{"compound": "Ga9Ir2", "space_group": "Pc", "method": "vdW-DF-cx", "electronic density of states near the Fermi level (within about 0.4 eV) [states/eV per atom]": 0.226}
{"compound": "auricupride (AuCu3)", "system": "In_Au defect, 1 in 8", "method": "optB86b-vdW", "electronic density of states near the Fermi level (within about 0.4 eV) [states/eV per atom]": 0.305}
{"compound": "A15 V3Pd", "space_group": "Pm-3n", "system": "W substituting for Pd, 1 in 8", "method": "r2SCAN meta-GGA", "electronic density of states near the Fermi level (within about 0.4 eV) [states/eV per atom]": 1.138}
{"compound": "Au2Cu3Zn3", "space_group": "Pmmm", "method": "r2SCAN meta-GGA", "electronic density of states near the Fermi level (within about 0.4 eV) [states/eV per atom]": 0.270}
{"compound": "GaSc3Zn2", "space_group": "P4/mmm", "system": "V_Sc^0 defect (next to 4 Ga and 4 Zn), 24-atom cell", "method": "r2SCAN meta-GGA", "electronic density of states near the Fermi level (within about 0.4 eV) [states/eV per atom]": 0.701}
{"compound": "S3Se5Ta2W2", "space_group": "P3m1", "system": "V_Se^0 defect (site 1 of 5), 48-atom cell", "method": "r2SCAN+SOC", "electronic density of states near the Fermi level (within about 0.4 eV) [states/eV per atom]": 0.345}
{"compound": "CNSc4", "space_group": "C2/m", "system": "B_i^0 defect, 36-atom cell", "method": "HSE06 hybrid DFT", "electronic density of states near the Fermi level (within about 0.4 eV) [states/eV per atom]": 0.330}
{"compound": "hexagonal NTa2", "space_group": "P-31m", "method": "optPBE-vdW", "electronic density of states near the Fermi level (within about 0.4 eV) [states/eV per atom]": 0.380}
{"compound": "PtAu2Cu3", "space_group": "C2/m", "system": "neutral Pt-on-Au antisite (site 2 of 3), 36-atom cell", "method": "HSE06 hybrid DFT", "electronic density of states near the Fermi level (within about 0.4 eV) [states/eV per atom]": 0.218}
{"compound": "HfTi2Si2", "space_group": "P4/mbm", "system": "neutral C interstitial, 30-atom cell", "method": "r2SCAN meta-GGA", "electronic density of states near the Fermi level (within about 0.4 eV) [states/eV per atom]": 0.582}
{"compound": "CCaFeP", "space_group": "P4/nmm", "method": "DFT (PBEsol)", "electronic density of states near the Fermi level (within about 0.4 eV) [states/eV per atom]": 0.743, "DOS spin polarization near E_F [%]": -44.09, "largest on-site spin moment [μ_B]": 0.827}
{"compound": "MgTiZn", "space_group": "P4/nmm", "method": "HSE06 hybrid DFT", "electronic density of states near the Fermi level (within about 0.4 eV) [states/eV per atom]": 0.516}
{"compound": "F6Fr2Ru", "space_group": "P-3m1", "method": "DFT (PBEsol)", "electronic density of states near the Fermi level (within about 0.4 eV) [states/eV per atom]": 0.465, "DOS spin polarization near E_F [%]": -99.74, "largest on-site spin moment [μ_B]": 1.258}
{"compound": "CuNiSn4", "space_group": "P4/mmm", "system": "In_Sn defect, 1 in 16", "method": "SOGGA", "electronic density of states near the Fermi level (within about 0.4 eV) [states/eV per atom]": 0.406}
{"compound": "Fe2Ge7Y3", "space_group": "P2/m", "system": "Si_Ge defect (site 4 of 4), 1 in 14", "method": "r2SCAN meta-GGA", "electronic density of states near the Fermi level (within about 0.4 eV) [states/eV per atom]": 0.537}
{"compound": "CrPPd5", "space_group": "P4/mmm", "method": "HISS", "electronic density of states near the Fermi level (within about 0.4 eV) [states/eV per atom]": 0.231, "DOS spin polarization near E_F [%]": 30.12, "largest on-site spin moment [μ_B]": 3.636}
{"compound": "monoclinic P2W", "system": "Ir_W defect, 1 in 12", "method": "HSE06 hybrid DFT", "electronic density of states near the Fermi level (within about 0.4 eV) [states/eV per atom]": 0.178}
{"compound": "Al3CoIr2", "space_group": "P4/mmm", "system": "V_Ir^0 defect, 24-atom cell", "method": "r2SCAN meta-GGA", "electronic density of states near the Fermi level (within about 0.4 eV) [states/eV per atom]": 0.247, "DOS spin polarization near E_F [%]": 27.07, "total spin moment m_s of the cell [μ_B]": 2.372, "largest on-site spin moment [μ_B]": 0.776}
{"compound": "Cu5RuTi6", "space_group": "Cm", "method": "DFT (PBEsol)", "electronic density of states near the Fermi level (within about 0.4 eV) [states/eV per atom]": 0.783}
{"compound": "Pb4S3", "space_group": "C2/m", "method": "DFT (PBEsol)", "electronic density of states near the Fermi level (within about 0.4 eV) [states/eV per atom]": 0.332}
{"compound": "Zr3InB", "space_group": "Pm-3m", "method": "r2SCAN meta-GGA", "electronic density of states near the Fermi level (within about 0.4 eV) [states/eV per atom]": 0.519}
{"compound": "In2Se", "space_group": "C2/m", "system": "Tl_In defect (next to 4 In and 2 Se), 1 in 16", "method": "HSE03", "electronic density of states near the Fermi level (within about 0.4 eV) [states/eV per atom]": 0.157}
{"compound": "Ca2Ir4ZnGa3", "space_group": "P-4m2", "method": "HISS", "electronic density of states near the Fermi level (within about 0.4 eV) [states/eV per atom]": 0.264}
{"compound": "PdPt2Te6", "space_group": "P-31m", "method": "r2SCAN+D3(BJ)", "electronic density of states near the Fermi level (within about 0.4 eV) [states/eV per atom]": 0.363}
{"compound": "Ir5SrZn7", "space_group": "C2", "method": "HSE06 hybrid DFT", "electronic density of states near the Fermi level (within about 0.4 eV) [states/eV per atom]": 0.370}
{"compound": "C6Hf2MoTa5", "space_group": "P1", "system": "V_Ta^0 defect (site 4 of 5), 28-atom cell", "method": "r2SCAN meta-GGA", "electronic density of states near the Fermi level (within about 0.4 eV) [states/eV per atom]": 0.308}
{"compound": "L12 Ir3Ta", "method": "WC", "electronic density of states near the Fermi level (within about 0.4 eV) [states/eV per atom]": 0.415}
{"compound": "Ba2NaO9Ta3", "space_group": "P-3m1", "system": "S_O defect (4-fold site), 1 in 18", "method": "HSE06 hybrid DFT", "electronic density of states near the Fermi level (within about 0.4 eV) [states/eV per atom]": 0.181}
{"compound": "Au5Ca4In", "space_group": "P4/mmm", "system": "Au_Ca^0 defect (14-fold site), 40-atom cell", "method": "r2SCAN meta-GGA", "electronic density of states near the Fermi level (within about 0.4 eV) [states/eV per atom]": 0.480}
{"compound": "CoNb4Rh3", "space_group": "Fmm2", "method": "HSE06 hybrid DFT", "electronic density of states near the Fermi level (within about 0.4 eV) [states/eV per atom]": 0.725}
{"compound": "Hf3S5Te", "space_group": "P3m1", "system": "As_S defect (site 3 of 5), 1 in 20", "method": "r2SCAN+D3(BJ)", "electronic density of states near the Fermi level (within about 0.4 eV) [states/eV per atom]": 0.175}
{"compound": "C15 Co2Nb", "space_group": "Fd-3m", "system": "Mg_Nb defect, 1 in 8", "method": "AM05", "electronic density of states near the Fermi level (within about 0.4 eV) [states/eV per atom]": 1.591, "DOS spin polarization near E_F [%]": -13.49, "total spin moment m_s of the cell [μ_B]": 7.434, "largest on-site spin moment [μ_B]": 0.536}